Formula, Space group, Case, Functional, Mean electron effective mass [m_e]
ordered Sc0.5In0.5N, "P4/mmm, #123", "ε_[110] = -1%, uniaxial", DFT-r2SCAN, 0.14